{"compound": "titanium disilicide", "space_group": "Cmcm, No. 63", "system": "C49 structure with a < c < b, stretched along [001] under uniaxial stress", "method": "r²SCAN", "distance between the Si-Si neighbours that the load stretches most (at 12.5% tensile strain) [Å]": 2.634}